Calculated properties

Within TASK, S at the site of a nitrogen dangling bond with three Ga neighbours, near the interface of Si3N4 grown on the polar faces of GaN (1.0 Å inside GaN from interface 2, Si3N4/GaN on the (000-1) N face) (remark: one site in one model; shallow levels aren't counted; the carrier is trapped on other atoms nearby) is found to have a stable charge with the Fermi level at the VBM of GaN of 1 e and a stable charge with the Fermi level at the CBM of GaN of 0.00 e.
Within r²SCAN, Al2O3/GaN(0001) interface with a nearby oxygen vacancy (1.1 Å inside the a-Al2O3 layer, measured from interface 2 with the N-face (000-1) of GaN) (remark: one site in one model; shallow levels aren't counted; a nearby site is lower; a lower state of another sort isn't counted; the defect moves or rebonds away from this site; a lower structure may be missing) is found to have a stable charge with the Fermi level at the VBM of GaN of 2 e and a stable charge with the Fermi level at the CBM of GaN of 0.00 e.